Simulation summary

| compound | space group | functional | result |
|---|---|---|---|
| LaAgAl3 | I-4m2 | r2SCAN meta-GGA | elastic constant (C11) 133 GPa; elastic constant (C12) 37.1 GPa; elastic constant (C13) 59.0 GPa; elastic constant (C33) 136 GPa; elastic constant (C44) 57.3 GPa; elastic constant (C66) 46.7 GPa |
| LaFeN3 | P-1 | r2SCAN meta-GGA | elastic constant (C45) 5.8 GPa; elastic constant (C46) 0.3 GPa; elastic constant (C56) 2.6 GPa |
| CaPdF4 (calcium palladium fluoride) | I4/mcm, #140 | r2SCAN meta-GGA | elastic constant (C11) 110 GPa; elastic constant (C12) 67.9 GPa; elastic constant (C13) 67.5 GPa; elastic constant (C33) 157 GPa; elastic constant (C44) 40.7 GPa; elastic constant (C66) 40.9 GPa |
| Hf-Ti-Cu compound Hf2Ti3Cu2 | R3m, #160 | r2SCAN meta-GGA | elastic constant (C11) 194 GPa; elastic constant (C12) 106 GPa; elastic constant (C13) 76.0 GPa; elastic constant (C33) 211 GPa; elastic constant (C44) 41.4 GPa; elastic constant (C14) 12.8 GPa |
| Ho2(C2O4)(HPO3)2·4H2O | P-1, #2 | r2SCAN meta-GGA | elastic constant (C44) 21.5 GPa; elastic constant (C55) 17.9 GPa; elastic constant (C66) 30.5 GPa; elastic constant (C14) -0.5 GPa; elastic constant (C15) 6.2 GPa; elastic constant (C16) -8.6 GPa |
| Sr2Cu3O4Cl2 | I4/mmm, #139 | r2SCAN meta-GGA | elastic constant (C11) 217 GPa; elastic constant (C12) 87.9 GPa; elastic constant (C13) 27.5 GPa; elastic constant (C33) 45.7 GPa; elastic constant (C44) 17.2 GPa; elastic constant (C66) 48.7 GPa |
| Mn5VO12 (manganese vanadium oxide) | C2/m, #12 | r2SCAN+U+rVV10 | elastic constant (C44) 13.0 GPa; elastic constant (C55) 12.0 GPa; elastic constant (C66) 147 GPa; elastic constant (C15) -5.5 GPa; elastic constant (C25) 5.6 GPa; elastic constant (C35) 0.1 GPa |
| La6GeSb2Te3 | C2/m, #12 | r2SCAN+rVV10 | elastic constant (C11) 133 GPa; elastic constant (C12) 18.0 GPa; elastic constant (C13) 22.9 GPa; elastic constant (C22) 102 GPa; elastic constant (C23) 57.9 GPa; elastic constant (C33) 94.7 GPa |
| Ca2LaYTe4 (calcium lanthanum yttrium telluride) | P2/m, #10 | r2SCAN+rVV10 | elastic constant (C44) 44.5 GPa; elastic constant (C55) 44.2 GPa; elastic constant (C66) 31.3 GPa; elastic constant (C15) -19.0 GPa; elastic constant (C25) 19.3 GPa; elastic constant (C35) 0.1 GPa |
| Lu-Pd-In compound LuPdIn | P-62m, #189 | r2SCAN meta-GGA | elastic constant (C11) 154 GPa; elastic constant (C12) 78.8 GPa; elastic constant (C13) 86.7 GPa; elastic constant (C33) 112 GPa; elastic constant (C44) 48.3 GPa |
| Rb2Zn(H2P2O7)2·2H2O | P-1, #2 | r2SCAN meta-GGA | elastic constant (C45) 0.8 GPa; elastic constant (C46) 1.1 GPa; elastic constant (C56) 1.3 GPa |
| SrPt3O4 (strontium platinum oxide) | Pm-3n, #223 | r2SCAN meta-GGA | elastic constant (C11) 281 GPa; elastic constant (C12) 157 GPa; elastic constant (C44) 76.3 GPa |
| Sc2O2Se | P-3m1, #164 | r2SCAN meta-GGA | elastic constant (C11) 226 GPa; elastic constant (C12) 91.6 GPa; elastic constant (C13) 89.0 GPa; elastic constant (C33) 245 GPa; elastic constant (C44) 91.3 GPa; elastic constant (C14) 13.9 GPa |
| CaAg2GeSe4 | I222, #23 | r2SCAN+rVV10 | elastic constant (C44) 8.0 GPa; elastic constant (C55) 12.2 GPa; elastic constant (C66) 9.8 GPa |
| Pd-Zn-In compound Pd2Zn2In | P4/mbm, #127 | r2SCAN meta-GGA | elastic constant (C11) 166 GPa; elastic constant (C12) 116 GPa; elastic constant (C13) 102 GPa; elastic constant (C33) 123 GPa; elastic constant (C44) 51.7 GPa; elastic constant (C66) 31.6 GPa |
| Zn3Sb2(NH3)12S8·2NH3 | P-1, #2 | r2SCAN+rVV10 | elastic constant (C45) 0.1 GPa; elastic constant (C46) -0.4 GPa; elastic constant (C56) 0.6 GPa |
| LaYC4 (lanthanum yttrium carbide) | C2/m, #12 | r2SCAN meta-GGA | elastic constant (C11) 253 GPa; elastic constant (C12) 42.2 GPa; elastic constant (C13) 115 GPa; elastic constant (C22) 155 GPa; elastic constant (C23) 66.5 GPa; elastic constant (C33) 137 GPa |
| CuMn2O4 | Imma | r2SCAN+U | elastic constant (C44) 65.9 GPa; elastic constant (C55) 78.6 GPa; elastic constant (C66) 32.7 GPa |
| AgCr(PO4)2 | P-1 | r2SCAN+U | elastic constant (C45) -7.0 GPa; elastic constant (C46) -14.1 GPa; elastic constant (C56) 5.8 GPa |
| Sr3AsN | Pnma, #62 | r2SCAN+rVV10 | elastic constant (C44) 35.4 GPa; elastic constant (C55) 35.9 GPa; elastic constant (C66) 38.2 GPa |
| CrVO3 (chromium vanadium oxide) | P1, #1 | r2SCAN+U | elastic constant (C44) 92.5 GPa; elastic constant (C55) 102 GPa; elastic constant (C66) 111 GPa; elastic constant (C14) 6.5 GPa; elastic constant (C15) -5.5 GPa; elastic constant (C16) -2.2 GPa |
| Mo-Fe-Rh-Pt compound MoFeRhPt | I-4m2, #119 | r2SCAN meta-GGA | elastic constant (C11) 339 GPa; elastic constant (C12) 216 GPa; elastic constant (C13) 185 GPa; elastic constant (C33) 415 GPa; elastic constant (C44) 153 GPa; elastic constant (C66) 217 GPa |
| LaTa2Ru3 | P4/mmm | r2SCAN meta-GGA | elastic constant (C11) 337 GPa; elastic constant (C12) 103 GPa; elastic constant (C13) 94.5 GPa; elastic constant (C33) 311 GPa; elastic constant (C44) 46.6 GPa; elastic constant (C66) 80.7 GPa |
| Cs3PuO4(OH)2·3H2O | C2/c, #15 | r2SCAN meta-GGA | elastic constant (C46) 1.7 GPa |